{"compound": "bare m-HfO₂(001) surface", "system": "O atom (in C5HF6O2; bonded to C, and to Hf of the surface) of reacted hexafluoroacetylacetone (enol) (split into C5HF6O2 (on Hf and O) and H (on O)), coverage 0.95 per nm²", "method": "PBEsol ΔSCF on r2SCAN+rVV10 geometries", "remark": "its lab check passed, but had no case like this; the surface is metastable, as it has a lower form; other products may be lower", "core-level O 1s binding energy (from the vacuum level of the adsorbate-free surface, calibrated to one measured line) [eV]": 537.09, "core-level O 1s binding-energy shift (relative to the substrate's own line) [eV]": 0.91}